Simulation summary

low-cristobalite SiO2(101) (single-silanol coverage: 4.9 nm⁻²), band of the Si-O stretch of OH bonded to Si (mixed with the bend of OH bonded to Si; motion of the slab's own bonds; the higher in wavenumber of 2 such; 2 modes per cell) at the reacting site before the step O-SiMe3* + AlMe2(OiPr) → O-AlMe(OiPr)* + SiMe4 (earlier: SiMe3(NMe2) binds at O-H and loses NMe2 as HNMe2), 1.6 nm² cell
functional: r2SCAN+rVV10
mean length of the bonds involved in the stretch: 1.625 Å
Cartesian force constant of the bonded pair projected onto the bond axis: 27.1 eV/Å²
relative weight of the specified vibration in the band: 51 %